DFT results

At the r2SCAN+rVV10 level, Ag2AuSbSe4 (I-4) shows a Bader volume averaged over Ag sites of 23.6 Å^3, a Bader volume averaged over Au sites of 27.0 Å^3, a Bader volume averaged over Sb sites of 24.1 Å^3 and a Bader volume averaged over Se sites of 29.3 Å^3.

According to DFT (r2SCAN), monoclinic Ni3Rh2Ir2 (C2/m) has a Bader volume averaged over Ni sites of 10.1 Å^3, a Bader volume averaged over Rh sites of 13.7 Å^3 and a Bader volume averaged over Ir sites of 15.3 Å^3.

At the r2SCAN+rVV10 level, monoclinic C9H14N2O2 (P21) shows a Bader volume averaged over C sites of 7.3 Å^3, a Bader volume averaged over H sites of 6.3 Å^3, a Bader volume averaged over O sites of 18.4 Å^3 and a Bader volume averaged over N sites of 11.8 Å^3.

According to DFT (r2SCAN), monoclinic RbTl(CO3)2 (C2/c) has a Bader volume averaged over Rb sites of 24.4 Å^3, a Bader volume averaged over Tl sites of 15.9 Å^3, a Bader volume averaged over C sites of 3.3 Å^3 and a Bader volume averaged over O sites of 15.3 Å^3.

At the DFT (r2SCAN) level, hexagonal Y6IrSn2 (P-62m) shows a Bader volume averaged over Y sites of 19.3 Å^3, a Bader volume averaged over Ir sites of 44.0 Å^3 and a Bader volume averaged over Sn sites of 44.6 Å^3.

At the r2SCAN+rVV10 level, rhombohedral LaYSe2 (R3m) shows a Bader volume averaged over La sites of 25.9 Å^3, a Bader volume averaged over Y sites of 15.9 Å^3 and a Bader volume averaged over Se sites of 31.4 Å^3.

According to DFT (r2SCAN), tetragonal Ca4Ag3Ga (P4/mmm) has a Bader volume averaged over Ca sites of 15.0 Å^3, a Bader volume averaged over Ag sites of 34.6 Å^3 and a Bader volume averaged over Ga sites of 34.8 Å^3.

At the DFT (r2SCAN) level, L12 FePt3 shows a Bader volume averaged over Fe sites of 9.5 Å^3 and a Bader volume averaged over Pt sites of 16.4 Å^3.

According to DFT (r2SCAN), hexagonal Ni12Pt2Ge7 (P-6) has a Bader volume averaged over Ni sites of 11.1 Å^3, a Bader volume averaged over Pt sites of 17.7 Å^3 and a Bader volume averaged over Ge sites of 12.6 Å^3.

According to DFT (r2SCAN), tetragonal ScTi2TaC4 (I4/mmm) has a Bader volume averaged over Sc sites of 8.3 Å^3, a Bader volume averaged over Ti sites of 8.2 Å^3, a Bader volume averaged over Ta sites of 10.7 Å^3 and a Bader volume averaged over C sites of 13.0 Å^3.

According to DFT (r2SCAN), monoclinic In5S5Cl (P21/m) has a Bader volume averaged over In sites of 20.3 Å^3, a Bader volume averaged over S sites of 27.9 Å^3 and a Bader volume averaged over Cl sites of 27.9 Å^3.

According to r2SCAN+rVV10, orthorhombic CsFeScSe3 (Cmcm) has a Bader volume averaged over Cs sites of 36.5 Å^3, a Bader volume averaged over Fe sites of 13.3 Å^3, a Bader volume averaged over Sc sites of 10.8 Å^3 and a Bader volume averaged over Se sites of 34.4 Å^3.

According to r2SCAN+rVV10, hexagonal Cs6AlS4 (P63mc) has a Bader volume averaged over Cs sites of 40.0 Å^3, a Bader volume averaged over Al sites of 5.4 Å^3 and a Bader volume averaged over S sites of 37.2 Å^3.

According to DFT (r2SCAN), tetragonal PrSi2 (I41/amd) has a Bader volume averaged over Pr sites of 21.1 Å^3 and a Bader volume averaged over Si sites of 21.2 Å^3.

At the DFT (r2SCAN) level, tetragonal Hf2MnCo2Al5 (P4/mbm) shows a Bader volume averaged over Hf sites of 14.8 Å^3, a Bader volume averaged over Mn sites of 16.1 Å^3, a Bader volume averaged over Co sites of 23.3 Å^3 and a Bader volume averaged over Al sites of 11.9 Å^3.

According to DFT (r2SCAN), SrRuO3 (Cmmm) has a Bader volume averaged over Sr sites of 15.6 Å^3, a Bader volume averaged over Ru sites of 10.2 Å^3 and a Bader volume averaged over O sites of 11.5 Å^3.

At the DFT (r2SCAN) level, rhombohedral Pd3Ag2 (R-3m) shows a Bader volume averaged over Pd sites of 15.7 Å^3 and a Bader volume averaged over Ag sites of 15.9 Å^3.

According to DFT (r2SCAN), cubic CuMnCr4Se8 (F-43m) has a Bader volume averaged over Cu sites of 15.4 Å^3, a Bader volume averaged over Mn sites of 14.7 Å^3, a Bader volume averaged over Cr sites of 10.7 Å^3 and a Bader volume averaged over Se sites of 27.2 Å^3.

At the DFT (r2SCAN) level, monoclinic BaBr2·2H2O (C2/c) shows a Bader volume averaged over Ba sites of 26.0 Å^3, a Bader volume averaged over O sites of 16.7 Å^3, a Bader volume averaged over H sites of 2.3 Å^3 and a Bader volume averaged over Br sites of 38.0 Å^3.

At the r2SCAN+rVV10 level, orthorhombic GeSb2Te4 (Pbam) shows a Bader volume averaged over Ge sites of 18.6 Å^3, a Bader volume averaged over Sb sites of 30.7 Å^3 and a Bader volume averaged over Te sites of 38.4 Å^3.

According to r2SCAN+U+rVV10, RbTlVCl4 (I4mm) has a Bader volume averaged over Rb sites of 27.5 Å^3, a Bader volume averaged over Tl sites of 32.1 Å^3, a Bader volume averaged over V sites of 11.0 Å^3 and a Bader volume averaged over Cl sites of 29.9 Å^3.

According to DFT (r2SCAN), YHfZr2P4 (P2/m) has a Bader volume averaged over Y sites of 14.0 Å^3, a Bader volume averaged over Hf sites of 13.8 Å^3, a Bader volume averaged over Zr sites of 13.8 Å^3 and a Bader volume averaged over P sites of 24.7 Å^3.

According to DFT (r2SCAN), triclinic NaCu(IO3)3 (P-1) has a Bader volume averaged over Na sites of 9.0 Å^3, a Bader volume averaged over Cu sites of 9.2 Å^3, a Bader volume averaged over I sites of 17.1 Å^3 and a Bader volume averaged over O sites of 15.4 Å^3.

At the r2SCAN+U level, monoclinic BaCuAs2O7 (P21/c) shows a Bader volume averaged over Ba sites of 23.9 Å^3, a Bader volume averaged over Cu sites of 10.9 Å^3, a Bader volume averaged over As sites of 7.7 Å^3 and a Bader volume averaged over O sites of 15.6 Å^3.